Computed values

triclinic Cu2Zn3P4O16 (#1) was studied in r²SCANh, where its E_g (r2SCANh) equals 1.43 eV.